Calculated properties

Au$_{2}$PbBi (space group Amm2)
functional: r²SCAN
EFG V$_{zz}$ (Pb): 3.20 ×10²¹ V/m²
Pb-site field-gradient asymmetry parameter: 0.61
EFG V$_{zz}$ (Bi): -12.4 ×10²¹ V/m²
Bi-site field-gradient asymmetry parameter: 0.12
unsigned quadrupole coupling constant (QCC) of Bi: 126 MHz
Bi NQR frequency ν$_{NQR}$ (highest line): 21.0 MHz

PS$_{2}$F (space group Pnna)
functional: r2SCAN+rVV10
EFG V$_{zz}$ (F): 18.9 ×10²¹ V/m²
F-site field-gradient asymmetry parameter: 0.23